Simulation summary

beta1-NiZn, spin-orbit: if heavy
functional: r²SCAN
phonon-limited resistivity along the most conductive direction at 300 K: 2.51 micro-ohm cm
ρ_max/ρ_min over crystal directions: 1.97
Ziman resistivity ρ_e-ph at T = 77 K (r²SCAN plus SOC correction, if any): 0.58 micro-ohm cm
(1/ρ)(dρ/dT) of the phonon-limited resistivity at 300 K in r2SCAN with any SOC correction: 0.362 % per K
Drude momentum relaxation time of electrons at 300 K in r2SCAN, with any spin-orbit coupling correction included: 31.4 fs
bare plasma frequency from the r2SCAN functional, after any correction for spin-orbit effects: 6.47 eV